gaseous Si(NMe2)2(OiPr) (name: bis(dimethylamido)(isopropoxo)silicon) was studied in binary-encounter-Bethe (BEB) theory on G0W0 levels//ωB97X-D3(BJ) (remark: not checked against measurements), where its total EI cross section (50 eV) equals 29.6 Å², its total EI cross section (70 eV) equals 31.3 Å², its total EI cross section (100 eV) equals 30.4 Å², its total EI cross section (200 eV) equals 24.0 Å², its total EI cross section (500 eV) equals 14.1 Å² and its total EI cross section (1000 eV) equals 8.50 Å².

one adsorbed indium atom on a dimerized Si(100)-(2×1) surface whose dimer atoms each carry a single chlorine atom was studied in transition-state theory on rev-vdW-DF2 with r²SCAN+rVV10's prefactor (remark: the same calculation in r2SCAN+rVV10 missed its lab check on barriers), where its single-path hopping rate in the most favourable direction at 25 °C equals 6.3e+06 s⁻¹, its single-path hopping rate in the most favourable direction at 100 °C equals 6.8e+07 s⁻¹, its single-path hopping rate in the most favourable direction at 250 °C equals 1e+09 s⁻¹ and its single-path hopping rate in the most favourable direction at 400 °C equals 4.6e+09 s⁻¹.

A N-for-O substitution neighboring a Ca-for-Zr substitution in monoclinic ZrO2 (lowest-energy structure taken separately for each charge) was studied in HSE (remark: not checked against measurements), where its ΔV_rel (q = +1, EF = EV) equals 10.2 Å3 and its V_rel (q = +1, EF = CBM) equals 9.6 Å3.

Within harmonic transition-state theory on RPBE//rev-vdW-DF2, SiHCl3(a) → SiCl3(a) + H(a) on the Rh(100) facet (remark: it probably has a faster way to split; the saddle is mainly another motion than the bond's breaking; the reactant is unbound in this method, so this means little) is found to have a log10 of the forward rate constant in s⁻¹ at 200 °C of 13.0, a log10 of the forward rate constant in s⁻¹ at 300 °C of 13.1 and a log10 of the forward rate constant in s⁻¹ at 400 °C of 13.1.

Within HSE, Pd on Al's site in Al8SbAs7 (space group F-43m) (an ordered alloy, on the 16e site with 3 As + 1 Sb neighbours at a mean 2.49 Å) (remark: a lower state may be missing) is found to have a full width at half maximum of the emission band at 300 K for hole capture at charge -1 of 0.25 eV.

a shorted capacitor of wurtzite AlN (0001) on Pt(111) and under Ti-ended TiN(111) (8 cation planes thick, fcc Pt and rock-salt TiN strained to fit the film, abrupt single-domain model, polarized toward the top interface) was studied in RPBE on r²SCAN+rVV10 geometries (remark: not checked against measurements; an electrode reconstructed), where its normal component of the electric field within the film (negative if directed against the polarisation) equals -4.5 MV/cm.

BH3* dissociation to BH2* + H* on (CH3)3CN/Mo(321) with 3.0 (CH3)3CN species/nm² (simulation cell of 1.67 nm² in the surface plane) was studied in harmonic transition-state theory on RPBE//rev-vdW-DF2 (remark: the layer has a lower arrangement that the search missed; counts from the reactant's rearranged layer; the search may have missed a lower arrangement of the layer; any barrier to entering the layer is left out), where its log10 γ (reaction probability per gas-phase collision with the surface, no blocking by the layer, 300 °C) equals 0.0.

An O atom (of a hydroxyl; neighbours Ga at 1.89 Å (which has 4 O), In at 2.33 Å (6 O), In at 2.35 Å (6 O); H at 1.003 Å; 1.0 Å from the defect) at interstitial H (charge +1; as a hydroxyl; nearest metals Ga at 2.3 Å, In at 2.4 Å, Ga at 2.6 Å, In at 3.0 Å and In at 3.4 Å) in amorphous In-Ga-O with In:Ga = 2:1 was studied in HSE06 on r²SCAN geometries (remark: such values missed their lab check; a learned potential made the glass; the sign means little, as η is near 1), where its oxygen-17 quadrupolar coupling C_Q equals -4.56 MHz and its ηQ equals 0.95.